GGA-PBEsol run on Cu2ZnBr4 (P-42m, #111) finished: atomic volume = 24.5 Å³ per atom